Computed values

cubic Y2O3 [Ia-3], Hf on Y's site next to Hf on Y's site, charge -1, spin 1/2, on the Y site with 6 O at a mean 2.28 Å and the Y site with 6 O at a mean 2.28 Å, about C1 symmetry, nucleus: Y with 6 O at 2.22 to 2.40 Å, 3.8 Å from the atom with the most spin / r2SCAN on HSE06 geometries (remark: hardly checked against measurements for such a metal; the orbital term is left out, and may be large; the isotropic part lacks core polarization) / ⁸⁹Y Fermi contact coupling a_iso: -23.6 MHz / A_dip(⁸⁹Y) (A∥ = A_iso + 2A_dip): -3.22 MHz